DFT results

Lu(0001)/HfB$_{12}$(111) interface by r2SCAN+rVV10 => minimum distance across the interface d$_{min}$ 2.33 angstrom
YB$_{12}$(110)/cubic CuI(110) interface by r2SCAN+rVV10 => minimum distance across the interface d$_{min}$ 2.03 angstrom, interfacial dipole energy 0.619 eV
ZrRu(100)/hexagonal GaN(10$\bar{1}$0) interface by r2SCAN+rVV10 => minimum distance across the interface d$_{min}$ 2.16 angstrom, interfacial dipole energy -0.0802 eV
HfMo$_2$(100)/SrO(100) interface by r2SCAN+rVV10 => minimum distance across the interface d$_{min}$ 2.07 angstrom, interfacial dipole energy 3.17 eV